According to r²SCAN-D4/SMD//B3LYP-D4 with 12 explicit outer waters, the aqueous equilibrium [Au(H2O)2]⁺ + C2H4NO2⁻ ⇌ [Au(C2H4NO2)(H2O)] + H2O (ligand, in any protonation state: glycinate) (remark: the same calculation in ωB97M-V/SMD missed its lab check; the method's mean absolute error on like measurements is 1.9 log units) has a log10 of the binding constant at 25 °C of 8.6.

According to ωB97M-V/SMD//B3LYP-D4 with no outer waters, the aqueous equilibrium [Co(H2O)6]²⁺ + H2NSO3⁻ ⇌ [Co(H2NSO3)(H2O)5]⁺ + H2O (ligand, in any protonation state: sulfamate) (remark: this method missed its lab check; the method's mean absolute error on like measurements is 8.1 log units) has a log10 of the binding constant at 25 °C of 2.4 and a standard Gibbs energy of reaction at 25 °C of -13.4 kJ/mol.

At the ωB97M-V/SMD//B3LYP-D4 with no outer waters level, [Cu(H2O)6]^2+ + C2H3N3 <=> [Cu(C2H3N3)(H2O)5]^2+ + H2O (aqueous) (ligand, in any protonation state: 1,2,3-triazole) (remark: this method missed its lab check; the method's mean absolute error on like measurements is 8.1 log units) shows a log10 of the binding constant at 25 °C of 3.5 and a standard Gibbs energy of reaction at 25 °C of -19.8 kJ/mol.

According to PBE0-D3(BJ)/SMD//B3LYP-D4 with no outer waters, the aqueous-phase reaction [Cu(C2H3N3)(H2O)5]²⁺ + C2H3N3 → [Cu(C2H3N3)2(H2O)3]²⁺ + 2 H2O (ligand, in any protonation state: 1,2,4-triazole) (remark: the same calculation in ωB97M-V/SMD missed its lab check; the method's mean absolute error on like measurements is 8.8 log units) has a log10 of the binding constant at 25 °C of 3.3.

At the r²SCAN-D4/SMD//B3LYP-D4 with no outer waters level, the reaction of [Cr(NH3)(H2O)5]³⁺ with NH3 in water to yield [Cr(NH3)2(H2O)4]³⁺ and H2O (remark: the same calculation in ωB97M-V/SMD missed its lab check; the method's mean absolute error on like measurements is 8.8 log units) shows a log10 of the binding constant at 25 °C of 7.3.

At the PBE0-D3(BJ)/SMD//B3LYP-D4 with no outer waters level, the reaction [Ga(H2O)6]³⁺ + C2O4²⁻ ⇌ [Ga(C2O4)(H2O)4]⁺ + 2 H2O in aqueous solution (ligand, in any protonation state: oxalate) (remark: the same calculation in ωB97M-V/SMD missed its lab check; the method's mean absolute error on like measurements is 8.8 log units) shows a log10 of the binding constant at 25 °C of 24.3.

According to r²SCAN-D4/SMD//B3LYP-D4 with no outer waters, aqueous complex formation ([Mg(H2O)6]^2+ + H3SiO4^- = [Mg(H3SiO4)(H2O)5]^+ + H2O) (ligand, in any protonation state: silicate) (remark: the same calculation in ωB97M-V/SMD missed its lab check; the method's mean absolute error on like measurements is 8.8 log units) has a log10 of the binding constant at 25 °C of 8.3.

According to r²SCAN-D4/SMD//B3LYP-D4 with no outer waters, the aqueous equilibrium [Ru(H2O)6]³⁺ + C7H5N2⁻ ⇌ [Ru(C7H6N2)(OH)(H2O)4]²⁺ + H2O (ligand, in any protonation state: benzimidazole) (remark: the same calculation in ωB97M-V/SMD missed its lab check; the method's mean absolute error on like measurements is 8.8 log units) has a log10 of the binding constant at 25 °C of 34.0.